Task: estimate the r²SCAN result for Rh on In's site in zinc-blende InP (F-43m) (charge +2).
Answer: avg. Bader charge (4 P sites, 2.3 Å from defect center) -0.52 e and avg. Bader charge (11 In sites, 4.1 Å from defect center) 0.81 e

Task: estimate the binary-encounter-Bethe (BEB) theory on Hartree-Fock orbitals with an ωB97M-V threshold result for gaseous La(iPr-fmd)3 (name: tris(N,N'-diisopropylformamidinato)lanthanum) (remark: not checked against measurements).
Answer: σ_ion (total, electron impact, 8 eV) 0.561 Å², σ_ion (total, electron impact, 10 eV) 1.96 Å², σ_ion (total, electron impact, 12 eV) 3.66 Å², σ_ion (total, electron impact, 15 eV) 9.33 Å², σ_ion (total, electron impact, 20 eV) 24.0 Å² and σ_ion (total, electron impact, 30 eV) 46.4 Å²

Q: What does harmonic transition-state theory on r2SCAN+rVV10//rev-vdW-DF2 give for the Langmuir–Hinshelwood step Al(CH3)2* + WBr5* → Al(CH3)2Br* + WBr4* on W(110) (remark: the same calculation in rev-vdW-DF2 missed its lab check on barriers; the saddle is mainly another motion than the bond's breaking; a reactant or product has no intact minimum; further bonds break past the saddle)?
A: The base-10 logarithm of the per-site forward rate constant in s⁻¹ at 200 °C and unit coverages is 9.4, the base-10 logarithm of the per-site forward rate constant in s⁻¹ at 300 °C and unit coverages is 9.8 and the base-10 logarithm of the per-site forward rate constant in s⁻¹ at 400 °C and unit coverages is 10.2.

Task: estimate the rev-vdW-DF2 result for the band of the C-H stretch of CH3 bonded to Al and Mo (the higher in wavenumber of 2 such; one mode per cell) at the reacting site after the step AlHMe2 → AlMe2* + H* on bare Mo(110) (1.1 nm² cell) (remark: the product may have lower forms).
Answer: mean internuclear distance r of the bonds taking part in the stretch 1.104 Å

Q: What does ωB97M-V/SMD//B3LYP-D4 give for the aqueous cleavage of the Si-O bond of Si(CH3)2-O in the ring Si(CH3)2O(SiH2O)3 (a cluster model of a low-k organosilicate) by acid hydrolysis with H3O⁺ (3 further explicit waters, etchant at 1 mol/L, associative path) (remark: this method missed its lab check; probably too high, as the hydronium must stay beside the bond)?
A: The electronic energy ΔE of the prereaction complex referenced to the free reactants is -37.5 kJ/mol, the E_elec rel. to isolated reactants (TS1, Si-O formation, 2 × H transfer) is 37.9 kJ/mol, the E_elec(TS2, Si–O breaking and H transfer) − E_elec(separated reactants) is 30.6 kJ/mol and the ΔEel(separated reactants → product complex) is -22.4 kJ/mol.

Q: What does HSE06 give for H_O in a-InSnO (In:Sn = 5:1) (remark: a learned potential made the glass; not checked against measurements; in r2SCAN it would probably ionise first at most sites)?
A: The spread (1σ) over sites in the smallest single-hop diffusion barrier of H among the cations, charge state +1 is 0.56 eV.

Q: What does LC-ωPBE-D3(BJ)/SMD//B3LYP-D4 with no outer waters give for the aqueous conversion of [Hf(C6H10NO4)(OH)(H2O)2] (distorted capped trigonal prismatic, singlet, ligand bound by 2 alcohol O, 1 amine N and 1 carboxyl O) to [Hf(C6H10NO4)(OH)(H2O)] (octahedral, singlet, ligand bound by 2 alcohol O, 1 amine N and 1 carboxyl O) (balanced by liquid water; ligand, in any protonation state: bicinate) (remark: not checked against measurements)?
A: The standard free energy change ΔG° at 25 °C is -6.9 kJ/mol.

Q: What does RPBE ΔSCF on r2SCAN+rVV10 geometries give for an N atom (bonded to 2 H and C) of intact adsorbed aniline on clean Pt(111) (coverage 0.94 per nm²) (remark: not checked against measurements)?
A: The core-level N 1s binding-energy shift (relative to N bonded to 2 H and C in gaseous aniline, after adding the adsorbate-free surface's work function) is -0.37 eV.

Task: estimate the harmonic transition-state theory on optB88-vdW//rev-vdW-DF2 result for the formation of Al(CH3)2* and Cl* from Al(CH3)2Cl* on the Al/Ni-terminated NiAl(110) slab with CH3 preadsorbed at a surface density of 7.5 nm⁻² (0.94 nm² cell) (remark: the same calculation in rev-vdW-DF2 missed its lab check on clean surfaces' barriers; the layer has a lower arrangement that the search missed; the barrier may be far too high, as the path may not begin at the reactant's lowest pose; the layer rearranges into a higher form than its reference, and a lower one may exist; any barrier to entering the layer is left out).
Answer: log10 γ (reaction probability per gas-phase collision with the surface, no blocking by the layer, 300 °C) -9.0

Q: What does r2SCAN molecular dynamics give for one impact of a neutral 50 eV Ar atom on amorphous SiO2 with 1.4 free OH per nm² (incident at 75° from the normal, on a line that passes 1.09 Å from O 0.7 Å below the top and 0.87 Å from Si 1.7 Å below the top, slab at 0 K, depths below the host's highest atom, negative above it) (remark: the total energy wasn't well conserved; one trajectory, not a mean; a learned potential made the glass)?
A: The kinetic energy of the projectile at t = 25.9 fs is 50.00 eV, the kinetic energy of the projectile at t = 30.1 fs is 49.92 eV, the kinetic energy of the projectile at t = 55.2 fs is 50.00 eV, the kinetic energy of the projectile at t = 80.3 fs is 50.06 eV, the kinetic energy of the projectile at t = 102.3 fs is 23.71 eV and the kinetic energy of the projectile at t = 139 fs is 24.55 eV.

Task: estimate the r2SCAN+rVV10//rev-vdW-DF2 result for SiH4 on Si-terminated Mo3Si(110) with 6.7 I atoms per nm² preadsorbed (1.35 nm² cell) (remark: the same calculation in rev-vdW-DF2 missed its lab check on clean surfaces; an adsorbed state may be short-lived).
Answer: ΔE_ads (negative for stable adsorption) -0.20 eV

Q: What does HSE06 give for a Mn_Si center in 3C-SiC (3C polytype, charge +1, spin 1, about Td symmetry, nucleus: C with 4 Si at 1.88 to 1.89 Å, 4.75 Å from the atom with the most spin, mean of 12 alike) (remark: may be spin-contaminated)?
A: The carbon-13 contact hyperfine coupling is -0.63 MHz, the dipolar part of the ¹³C hyperfine interaction, (A∥ − A_iso)/2 is -0.48 MHz, the Voronoi spin population of the atom is -0.012 electrons and the p-orbital spin population in the atom's PAW sphere is -0.008 electrons.

Q: What does optB88-vdW//rev-vdW-DF2 give for the reaction IrCp(CO)2* → IrCp(CO)* + CO* on Ir(111) precovered with 5.6 CO per nm² (1.61 nm² cell) (remark: the same calculation in rev-vdW-DF2 missed its lab check on clean surfaces' barriers; an adsorbate's ring lies on the surface, and has nearly left its metal)?
A: The transition-state energy relative to the adsorbed reactant is 0.18 eV.

Q: What does B3LYP-D4/C-PCM give for the transition state in the aqueous cleavage of the Si-O bond of Si(CH3)3-OH (a cluster model of a low-k organosilicate) by acid hydrolysis with H3O⁺ (3 further explicit waters, etchant at 1 mol/L, direct path with no adduct; at this point: Si-O forms and Si-O breaks)?
A: The Si–O_LG distance (LG: leaving group) is 1.834 Å, the modulus of the imaginary frequency ωi is 72 cm⁻¹, the forming Si–O bond distance is 2.736 Å and the bond angle between the attacking and departing groups is 176 deg.

Q: What does CCSD(T)//ωB97X-D3(BJ) give for the gas-phase dissociative ionization e⁻ + Sb(SiMe3)Cl2 → SbCl2 + SiMe3⁺ + 2 e⁻ (remark: not checked against measurements)?
A: The 0 K thermochemical limit for the reaction is 8.80 eV.

Task: estimate the ωB97M-V on a saddle from the learned potential OrbMol-v2 result for the gas-phase oxidative addition Cu(hfac) + SiH2Cl2 → CuH(SiHCl2)(hfac) (hfac: hexafluoroacetylacetonate) (remark: not checked against measurements; DFT didn't confirm this saddle).
Answer: electronic energy of the transition state for step 2 of 2 with respect to the separated reactants, triplet pathway 223.3 kJ/mol

Task: estimate the r2SCAN+rVV10 result for the band of the O-H stretch of weakly hydrogen-bonded OH bonded to two Al (2 modes per cell) at the reacting site before the step O-H* + O-HfCl3* → (O)2HfCl2* + HCl (earlier: HfCl4 binds at O-H and loses Cl as HCl) on hydroxylated α-Al2O3(0001) (15.3 bridging OH/nm²) (1.4 nm² cell) (remark: such values missed their lab check in r2SCAN+rVV10; rough for a hydrogen-bonded group).
Answer: band position with Morse anharmonic correction 3529 cm⁻¹

Q: What does binary-encounter-Bethe (BEB) theory on G0W0 levels//ωB97X-D3(BJ) give for gaseous SiEtF2 (name: ethyldifluorosilicon) (remark: not checked against measurements)?
A: The Maxwellian electron-impact ionization rate coefficient at Te = 2 eV is 1.7e-16 m³/s, the Maxwellian electron-impact ionization rate coefficient at Te = 3 eV is 1.5e-15 m³/s, the Maxwellian electron-impact ionization rate coefficient at Te = 5 eV is 1.1e-14 m³/s and the Maxwellian electron-impact ionization rate coefficient at Te = 10 eV is 6.3e-14 m³/s.

Q: What does r2SCAN ΔSCF on r2SCAN+rVV10 geometries give for an F atom (in F5W; bonded to W, and to Hf of the surface; F-W 2.13 Å, F-surface Hf 2.17 Å) of the adsorbed product of the step WF6 → WF5* + F* on pristine monoclinic HfO2(-111) (coverage 0.76 per nm²) (remark: its lab check passed, but had no case like this; the product may have lower forms)?
A: The F 1s BE (vs. E_vac of the adsorbate-free surface, one-point calibration to experiment) is 690.38 eV.

Task: estimate the HSE06-D3(BJ)//r2SCAN+rVV10 result for the reaction Si-H* + InMe3 → Si-InMe2* + CH4 (ligand exchange on a hydrogen-ended surface) on Si(110) with a monolayer of hydrogen (one H bound to each top Si) (1.25 nm² cell) (remark: its k-points omit Γ, so the gap may be too wide).
Answer: calculated electronic gap of the thin slab model with its surface states prior to the reaction step 2.51 eV, pre-reaction HOMO level of the slab relative to E_vac -5.54 eV, slab ε_LUMO referenced to the vacuum level (before reaction) -3.03 eV, calculated thin-slab band gap including surface states at the transition state 2.41 eV, calculated electronic gap of the thin slab model with its surface states following the reaction and release of any volatile product 2.46 eV and top of the slab's occupied states referenced to vacuum after the step once any gaseous product has left -5.42 eV

Q: What does r2SCAN on HSE06 geometries give for the C_O-Sr_Hf associate in HfZrO4 (Pc) (polar orthorhombic phase, Hf and Zr in alternate (001) planes, charge +1, spin 1/2, on the O site with 2 Hf and 2 Zr at a mean 2.19 Å, about C1 symmetry, nucleus: Hf with 6 O at 2.04 to 2.18 Å and 1 C at 2.36 Å, 2.36 Å from the atom with the most spin) (remark: this charge is never the stable one)?
A: The Voronoi spin population of the atom is 0.049 electrons.

Task: estimate the HSE06 result for a Sc_La center in hexagonal La2O3 (charge +1, spin 1/2, about Cs symmetry, nucleus: O with 5 La at 2.74 to 2.80 Å and 6 O at 3.00 to 3.13 Å, with the most spin).
Answer: p-orbital spin population in the atom's PAW sphere 0.678 electrons

Q: What does r2SCAN molecular dynamics give for one impact of a neutral 25 eV H atom on rearranged NH2/NH-functionalized a-Si3N4 surface (incident along the normal, aimed at a point 0.1 Å from the highest Si atom, on a line that passes 0.60 Å from H 0.7 Å above the top and 0.66 Å from N at the top, slab at 0 K) (remark: not checked against measurements; one trajectory, not a mean; a learned potential made the glass)?
A: The number of substrate bonds left broken is 0.00.

Q: What does HISS give for a Vac_Ge center in tetragonal GeO2 (net spin 2 μB at charge -2 and 1 μB at charge -3) (remark: from an extrapolated curve; such barriers missed their lab check, and real ones can be far lower)?
A: The hole capture barrier Eb (classical, CCD, initial charge state q = -3) is 0.18 eV.

Task: estimate the HISS result for an O vacancy near the interface of SiO2 on Si(001) (model 2) (5.2 Å into the amorphous SiO2 from interface 1) (remark: one site in one model; shallow levels aren't counted).
Answer: q for all EF within the Si band gap 0.00 e

Q: What does r²SCAN give for the recoil ejection of N from the surface of bare GaN(10-10) (kick along the outward normal to the N atom, which has 4 N-Ga bonds to the surface and lies 0.91 Å below the highest atom, 0.99 nm² cell at 0 K) (remark: not checked against measurements)?
A: The vertical dissociation energy for removing a neutral nitrogen atom at fixed geometry is 8.16 eV.

Q: What does LAK on r2SCAN geometries give for an In atom (bonded to 5 O; 2.85 Å from the defect) at an O vacancy holding one H (charge -1; as H on metal; the missing O was bonded to 3 In and 1 Ga; nearest metals In at 2.2 Å, In at 2.6 Å, Ga at 2.7 Å, In at 2.8 Å and In at 3.3 Å) in amorphous multicomponent oxide with In, Ga and Zn cations in a mole ratio of 5:1:6 (remark: such values missed their lab check, which had only other elements; a learned potential made the glass; it may ionize in a larger cell; metals trap two of the electrons, and in HSE06 such forms are almost never as stable as charge +1)?
A: The quadrupole coupling constant C_Q of ¹¹⁵In is 146 MHz.

Task: estimate the r2SCAN molecular dynamics result for the Se recoil in WSe2 (2H polytype, bonded to 3 W, 150-atom cell at 0 K, at r2SCAN+rVV10's lattice, kicked about 3° off the line of one of its bonds, away from that neighbour, 98° from pointing at a bonded neighbour, 133° from the c axis, on a line that passes 2.3 Å from the Se atom 3.0 Å ahead, one trajectory after a recoil of 10.9 eV).
Answer: PKA displacement at t = 695.54 fs 5.88 Å and PKA displacement at t = 1040.54 fs 6.17 Å

Task: estimate the HSE06 result for the Be_Al-Vac_N associate in wurtzite AlN (P6_3mc) (net spin 1 μB at charge +1 and 0 μB at charge 0) (remark: such energies were too low in their lab check).
Answer: vertical emission energy for recombination of a conduction band electron with the defect in charge state +1 2.64 eV, vertical optical ionization energy, electron to the conduction band, initial charge state 0 4.94 eV, vertical emission energy for radiative hole capture at charge state 0 0.65 eV and optical ionization energy (vertical) for hole detrapping from charge +1 2.95 eV

Task: estimate the optB86b-vdW result for a bilayer of ZrSSe (S-Zr-Se from the bottom) in AbC CbA stacking (sites lettered from the bottom, anions in capitals) (remark: not checked against measurements).
Answer: potential step (top vacuum minus bottom vacuum) -116.7 mV

Q: What does r2SCAN+rVV10//rev-vdW-DF2 give for atomic boron overlayer on the rhodium (100) surface (1.16 nm² cell) (remark: the surface itself rearranges; may be far too high, as forms that rebuild the surface were set aside; the thin slab's top layer has slid)?
A: The average formation energy per adsorbate at a coverage of 16.3 nm⁻², relative to gas-phase BH3 and H2 is -2.07 eV, the average formation energy per adsorbate at a coverage of 19.8 nm⁻², relative to gas-phase BH3 and H2 is -1.99 eV and the average formation energy per adsorbate at a coverage of 20.7 nm⁻², relative to gas-phase BH3 and H2 is -1.94 eV.

Task: estimate the DD-r2SCAN result for a Ni_Ga center in 3C-GaP (net spin 2 μB at charge -1 and 1 μB at charge -2).
Answer: offset ΔQ of the potential energy curve minima for charge states -1 and -2 1.90 amu^½ Å and maximum atomic displacement between charge states -1 and -2 0.13 Å